With transition-state theory on HSE06-D3(BJ)//r²SCAN+rVV10, we obtain for the reaction O-H* + Hf(NMe2)4 → O-Hf(NMe2)3* + HNMe2 (Hf(NMe2)4 = tetrakis(dimethylamido)hafnium) at a full inhibitor layer of CF3COOH (bound by CF3COOH + OH* → C2O2F3* + H2O; 3.4 per nm²), less one molecule per cell, on amorphous SiO2 surface with an OH density of 4.1 nm⁻² (cell footprint 1.45 nm², gas pressure set to 10 Pa) (remark: not checked against measurements; from a constrained structure, not a true saddle; one patch of a glass that a learned potential made; the slab has a lower form; with estimated vibrations) a log10(r_net / s⁻¹) per site at 150 °C, competing reactions neglected of -5.8, a log10(r_net / s⁻¹) per site at 250 °C, competing reactions neglected of -5.7 and a log10(r_net / s⁻¹) per site at 350 °C, competing reactions neglected of -5.6. With PBE0-D3(BJ), we obtain for the gas-phase reaction Bi(iBu)Cl2 → BiCl2 + iBu a length of the Bi-C bond to the dissociating ligand before dissociation of 2.245 Å, a total Mayer-Wiberg bond order to the leaving ligand of 0.92, a relaxed force constant of the bond that breaks of 176 N/m, a net Bader charge on the leaving group in the reactant of -0.22 e and a bond snapping energy (electronic, unrelaxed fragments) of 249 kJ mol⁻¹. Calculations on a N interstitial in InGaZnO4 [P2/m, monoclinic] (ordered rows of Ga and Zn, defect charge 0, C1 (pseudo-Cs) symmetry) with r2SCAN yield a N–O bond length at the defect of 1.349 Å and a net spin magnetic moment of 1 μ_B. With scalar-relativistic LDA, we obtain for an isolated neutral Cl–Mn atom pair (lowest state identified, atoms colliding head-on, vs. initial relative kinetic energy) (remark: not checked against measurements) a classical turning point at 1 eV of 1.546 Å, a classical turning point at 3 eV of 1.486 Å, a classical turning point at 10 eV of 1.349 Å, a classical turning point at 30 eV of 1.154 Å, a classical turning point at 100 eV of 0.893 Å and a classical turning point at 300 eV of 0.692 Å.